DFT results

In_Mo in a-MoN, averaged over sites / r2SCAN (remark: not checked against measurements; a learned potential made the glass; other atoms move most in some hops; some hops end in hardly any well; sites were chosen for an easy hop of the host's atom) / energy barrier for hopping into an adjacent Mo vacancy: 0.48 eV